First-principles data

Within HSE06, oxygen interstitial (O_i) in a-InGaZnO4 quenched at a rate of 270 K/ps (site where it relaxes to a peroxide ion in the 0 charge state, with one O coordinated to Zn at 1.91 and 1.98 Å and the other to Ga at 1.91 Å and Zn at 2.16 Å) (remark: a learned potential made the glass; not checked against measurements, and a related check on crystals missed; a single hole may be bound too weakly; one site in one model) is found to have an effective electron–electron correlation energy U of -0.84 eV.